compound  symmetry  functional  remark  result
Nb2Ni3  I4/mmm, #139  PET-OMat-S (machine-learned potential)  -  elastic constant C11 184.6 GPa; elastic constant C12 205.4 GPa; elastic constant C13 169.8 GPa; elastic constant C33 250.3 GPa; elastic constant C44 49.34 GPa
ZrAl2  P6222  PET-OMat-S (machine-learned potential)  doubtful: the cell is unstable against strain in DFT  elastic constant C11 36.64 GPa; elastic constant C12 135.7 GPa; elastic constant C13 46.45 GPa; elastic constant C33 194.9 GPa; elastic constant C44 -144.5 GPa
CrF6Mn  R-3, #148  PBEsol  doubtful: the cell is unstable against strain in DFT  elastic constant C11 -7.34 GPa; elastic constant C12 60.92 GPa; elastic constant C13 29.45 GPa; elastic constant C33 108.8 GPa; elastic constant C44 -83.42 GPa
BaO3Pd  P63/mmc, #194  WC  doubtful: the cell is unstable against strain in DFT  elastic constant C11 147.9 GPa; elastic constant C12 54.75 GPa; elastic constant C13 34.12 GPa; elastic constant C33 206.0 GPa; elastic constant C44 -15.61 GPa
Ca3Nb2O9Sr  P-3m1, #164  CHGNet 0.3.0 (machine-learned potential)  -  elastic constant C11 80.70 GPa; elastic constant C12 135.3 GPa; elastic constant C13 58.23 GPa; elastic constant C33 153.8 GPa; elastic constant C44 43.87 GPa
AgBi2LaLi2  P-3m1, #164  PET-OMAD-S (machine-learned potential)  -  elastic constant C11 72.50 GPa; elastic constant C12 29.06 GPa; elastic constant C13 35.75 GPa; elastic constant C33 57.50 GPa; elastic constant C44 9.77 GPa
SnZn3  Pm-3m, #221  SevenNet-0 (machine-learned potential)  -  elastic constant C11 64.44 GPa; elastic constant C12 50.26 GPa; elastic constant C44 -4.53 GPa
Hf3Ir  Pm-3n, #223  r2SCAN  doubtful: the cell is unstable against strain in DFT  elastic constant C11 188.5 GPa; elastic constant C12 154.1 GPa; elastic constant C44 -86.09 GPa